InGaZnO<sub>4</sub> (IGZO) (space group P2/m, No. 10), antisite Zn on the Ga sublattice adjacent to substitutional Al on the Ga site, Ga and Zn ordered in rows, charge -1, atom: Zn with 5 O at 1.98 to 2.37 Å, part of the defect / HSE06 ΔSCF on r2SCAN geometries (remark: such values missed their lab check, which had only other elements) / E<sub>B</sub>(Zn 2p) − E<sub>B</sub>(Zn 2p, perfect crystal): -0.54 eV